Simulation summary

crystal, system, method, result
gaseous Ni(CO)2(OH2), name: aquadicarbonylnickel, ωB97M-V//ωB97X-D3(BJ), Ni 3d component of the MO emptied upon vertical ionization 79 %; C 2p component of the MO emptied upon vertical ionization 7 %; C 2s component of the MO emptied upon vertical ionization 4 %; O 2p component of the MO emptied upon vertical ionization 4 %; √⟨r²⟩ of the orbital emptied upon vertical ionization 1.1 Å
gaseous NiClBr, name: bromochloronickel, ωB97M-V//ωB97X-D3(BJ), Ni 3d component of the MO emptied upon vertical ionization 71 %; Br 4p component of the MO emptied upon vertical ionization 20 %; Ni 4s component of the MO emptied upon vertical ionization 5 %; √⟨r²⟩ of the orbital emptied upon vertical ionization 1.3 Å